First-principles data

| formula | case | functional | remark | effective coordination number in cation layer 1 from the surface, averaged over both faces | effective coordination number in cation layer 2 from the surface, averaged over both faces | effective coordination number in cation layer 3 from the surface, averaged over both faces |
|---|---|---|---|---|---|---|
| isolated slab with 6 metal-atom layers built from bulk P21/c HfO<sub>2</sub> in the (010) orientation | relaxed in-plane lattice parameters, as-cut surface areas, clean surfaces | r²SCAN+rVV10 | not checked against measurements | 5.3 | 6.5 | 6.6 |